{"compound": "BaCa6O(PO4)4", "space_group": "R-3m, no. 166", "system": "Mg_i center", "method": "the study of a defect (r²SCAN, against HSE06's band edges)", "defect formation energy for a midgap Fermi level, minimized over the allowed atomic chemical potentials [eV]": 2.43, "interstitial formation energy at mid-gap (elemental reference) [eV]": 0.69}
{"compound": "Tl2O", "space_group": "R-3m, no. 166", "method": "vdW-DF3-opt2", "calculated Eg [eV]": 0.51}
{"compound": "ZnScGaO4", "space_group": "R3m, no. 160", "system": "(11-20) face", "method": "r²SCAN+rVV10", "electron affinity (semilocal DFT) [eV]": 3.04, "ionization potential (semilocal DFT) [eV]": 5.96}
{"compound": "ordered TiGe0.5Si1.5", "space_group": "C222_1, no. 20", "method": "DFT-r2SCAN", "magnetic moment [μ_B/atom]": 0.00}
{"compound": "Ag4TeSe", "space_group": "P21", "method": "DFT-r2SCAN", "theoretical density [g/cm³]": 7.61, "atomization energy per atom [eV per atom]": 2.81}
{"compound": "Zr2PS2", "space_group": "R-3m, no. 166", "method": "DFT-r2SCAN", "modulus of elasticity in shear [GPa]": 24, "E [GPa]": 58}
{"compound": "KNaS2", "space_group": "P63/mmc", "method": "r²SCAN+rVV10", "bulk elastic modulus [GPa]": 25}
{"compound": "pyrochlore Y2Ru2O7", "method": "r²SCAN+U", "bulk elastic modulus [GPa]": 207}
{"compound": "NaLaSn", "space_group": "P6_3/mmc, no. 194", "method": "r²SCANh", "magnetic moment [μ_B/atom]": 0.00}
{"compound": "β-NaGaO2", "system": "V_O^{0} center", "method": "DFT-HSE06", "total magnetic moment change ΔM upon vacancy formation [Bohr magnetons]": 0.00}
{"compound": "TlCrF4", "space_group": "C2/c, no. 15", "method": "r²SCAN+U", "theoretical density [g/cm³]": 6.30, "ΔE vs. competing phases [meV/atom]": -27}
{"compound": "Sr3Al3N5", "space_group": "P-1", "method": "DFT-r2SCAN", "effective mass of electrons [mₑ]": 0.36}
{"compound": "Li4Co2Si3O10", "space_group": "C2/c, no. 15", "method": "r²SCAN+U", "modulus of elasticity in shear [GPa]": 46, "E [GPa]": 118}
{"compound": "Fe8Al3", "space_group": "R-3m, no. 166", "method": "r²SCAN+rVV10", "elongation of the Wulff polyhedron": 1, "flatness of the crystal's equilibrium form": 1, "Wulff-averaged surface energy [J/m2]": 2.474, "E_f of a 5 nm nanoparticle [eV per atom]": 0.063, "sphericity of the Wulff shape": 0.96}
{"compound": "YAlO3", "space_group": "Pnma", "method": "derived from HSE06, and from the study of self-trapping (r²SCAN, with the carrier's self-interaction removed), with any spin-orbit correction", "calculated separation of the self-trapped hole level from the CBM (any SOC correction included in the gap) [eV]": 5.80}
{"compound": "ilmenite TiSnO3", "system": "(0001) face", "method": "r²SCAN+rVV10", "VBM depth below vacuum [eV]": 4.91}
{"compound": "K2SnS2", "space_group": "P21/c", "method": "DFT-HSE06", "calculated direct gap Eg^dir [eV]": 3.04}
{"compound": "Ta4NbOs3", "space_group": "Pmmm, no. 47", "system": "(010) face, slab: large", "method": "RPBE", "ΔE_H (RPBE) [eV]": -0.873}
{"compound": "PdGeSb", "space_group": "P21/c", "method": "DFT-r2SCAN", "magnetic moment [μ_B/atom]": 0.00}
{"compound": "MnZrO3", "space_group": "R-3, no. 148", "system": "(0001) face", "method": "r²SCAN+U", "VBM depth below vacuum [eV]": 4.94}
{"compound": "ThGa2", "space_group": "I4_1/amd, no. 141", "system": "(112) face", "method": "DFT-r2SCAN", "work function φ [eV]": 3.96}
{"compound": "LiRu3Al4", "space_group": "Im-3m", "method": "DFT-r2SCAN", "cell volume per atom [Å3/atom]": 13.3}
{"compound": "ZnAlSbTe", "space_group": "Pmn2_1, no. 31", "method": "r²SCAN+rVV10", "theoretical density [g/cm³]": 4.95, "ΔE vs. competing phases [meV/atom]": 9, "atomization energy per atom [eV per atom]": 3.06}
{"compound": "SrLa4Pt4", "space_group": "I4/m, no. 87", "system": "H_i center", "method": "DFT-r2SCAN", "remark": "in a cell of 9 atoms", "binding energy of a single interstitial H atom [eV]": 0.51, "volume change on inserting one H atom [Å³]": -10.9}